Computed values

Q: What does GGA-PBEsol give for Ra$_{5}$ThAu$_{2}$Hg$_{2}$ in P4/mmm?
A: The magnetic moment per atom is 0.00 μB per atom.

Task: estimate the r2SCAN+U result for Pt$_{2}$TiO$_{6}$ in Pbcn.
Answer: magnetic moment per atom 0.00 μB per atom

Q: What does r2SCAN+rVV10 give for RbLiAlF$_{5}$ in C2/c?
A: The magnetic moment per atom is 0.00 μB per atom.

Task: estimate the r²SCAN result for K$_{3}$NaTa$_{4}$O$_{12}$ in R3m.
Answer: magnetic moment per atom 0.00 μB per atom

Q: What does HSEsol give for AgAu$_{4}$I$_{3}$Br$_{2}$ in C222$_{1}$?
A: The magnetic moment per atom is 0.00 μB per atom.

Task: estimate the r2SCAN+rVV10 result for TeO2 in Cmc21.
Answer: magnetic moment per atom 0.00 μB per atom

Task: estimate the HSE result for Li$_{2}$Ti$_{3}$Pt$_{2}$AuAl$_{3}$ in Imm2.
Answer: magnetic moment per atom 0.00 μB per atom

Task: estimate the r²SCAN result for CeFeCo$_{3}$Cu in P$\bar{6}$m2.
Answer: magnetic moment per atom 0.99 μB per atom